{"formula": "low quartz (silica)", "case": "F(i), charge -1, atom: Si with 4 O at 1.65 to 1.73 Å and 1 F at 1.72 Å, 1.7 Å from the defect", "xc": "DFT-r2SCAN", "Bader charge of Si (ground state) [e]": 3.26, "change in the Bader charge of Si (from the perfect crystal) [e]": 0.03}